{"formula": "amorphous Ga2O3", "case": "Ga atom (bonded to 5 O; 3.24 Å from the defect) at an O vacancy holding one H (charge -1; as H on metal; the missing O was bonded to 4 Ga; nearest metals Ga at 1.2 Å, Ga at 1.5 Å, Ga at 3.2 Å, Ga at 3.4 Å and Ga at 3.4 Å)", "xc": "LAK on r2SCAN geometries", "remark": "such values missed their lab check; a learned potential made the glass; metals trap two of the electrons, and in HSE06 such forms are almost never as stable as charge +1", "⁷¹Ga quadrupole coupling constant (C_Q) [MHz]": 18.9}
{"formula": "F-doped amorphous In-Ga-O (one F_O, In:Ga = 1:1)", "case": "oxygen site, original nearest neighbors: Ga 1.83 Å, In 2.09 Å, In 2.10 Å", "xc": "HSE06 (relaxed in HSE06)", "remark": "a learned potential made the glass; not checked against measurements; one site in one model; the ion has left its site, so it's more like an interstitial near a neutral vacancy", "charge-state transition level (1+/1-) under the CBM [eV]": -0.61}